{"formula": "amorphous InGaZnO4 of low density (5.53 g/cm³)", "case": "Zn atom (bonded to 4 O; 3.85 Å from the defect) at interstitial H (charge +1; as a hydroxyl; nearest metals In at 2.6 Å, In at 2.6 Å, Ga at 2.8 Å, Zn at 3.1 Å and In at 3.1 Å)", "xc": "LAK on r2SCAN geometries", "remark": "such values missed their lab check; a learned potential made the glass; includes a lasting rearrangement of the glass", "⁶⁷Zn quadrupolar coupling constant C_Q [MHz]": -8.9}